Computed values

formula  symmetry  system  functional  remark  result
Au<sub>2</sub>AgSn  #123  neutral Au monovacancy, 32 atoms per supercell  DFT (PBEsol)  -  density of electronic states g(E) within roughly 0.4 eV on either side of the Fermi level 0.306 states/eV per atom
Al2B2P3As  P3m1  (11-20) surface, 8.8 Å film  PBEsol+D3  doubtful: it includes the strain energy of another functional's geometry  surface energy σ 0.6 J/m^2
TiTa<sub>8</sub>  #139  -  DFT (PBEsol)  -  B<sub>0</sub> 195 GPa
WRh  #123  -  r2SCAN+rVV10  -  density of electronic states g(E) within roughly 0.2 eV on either side of the Fermi level 0.461 states/eV per atom; mean magnitude of the group velocity on the Fermi surface 7.542 10⁵ m/s
SrLa<sub>2</sub>Ni<sub>9</sub>  #166  neutral Sr-on-La antisite defect, 36-atom cell, μ<sub>i</sub> = μ<sub>i</sub>(pure element)  MACE-MPA-0 (machine-learned potential)  -  E<sub>f</sub> 1.2 eV
wurtzite-stannite MgCu<sub>2</sub>SiSe<sub>4</sub>  -  -  MN12-SX  -  computed widest band gap in the vicinity of the Fermi level 2.214 eV; computed electronic gap between occupied and empty levels 2.214 eV
ScCo<sub>6</sub>Ge<sub>6</sub>(10-11) surface  #191  7.5 Å slab  HISS  -  computed band-gap energy 0.0 eV
NbV3O10  P1  -  LDA+U  -  conduction-band effective mass 1.73 mₑ
NaLiPo  #129  Sb substituting for Po, substituted fraction x = 1/8  r2SCAN meta-GGA  -  lattice constant a 4.584 Å; length of lattice vector c 7.657 Å; doped-site bond distance d<sub>avg</sub>, averaged over the 9 nearest neighbours 3.092 Å; relative change in mean atomic volume -0.956 %
Ag<sub>2</sub>SnTe<sub>3</sub>  #43  Pb substituting for Ag (site 1 of 3), substituted fraction x = 1/8  DFT-LDA  -  computed electronic gap between occupied and empty levels 0.000 eV
LaAsP(001) surface  #14  10.1 Å slab  r2SCAN+SOC  doubtful: it includes the strain energy of another functional's geometry  surface energy σ 1.0 J/m^2
Pt<sub>2</sub>CuAl  #139  -  r2SCAN+SOC  -  density of electronic states g(E) within roughly 0.4 eV on either side of the Fermi level 0.249 states/eV per atom